First-principles data

symmetric (401)[010] tilt boundary of a rutile TiO2 bicrystal by r2SCAN meta-GGA (remark: not checked against measurements) → energy per unit area to cleave the defect-free crystal along the boundary planes 2.17 J/m²
the (22-41)[1-100] symmetric tilt grain boundary in hcp Zr by r2SCAN meta-GGA (remark: not checked against measurements) → energy per unit area to cleave the defect-free crystal along the boundary planes 3.60 J/m²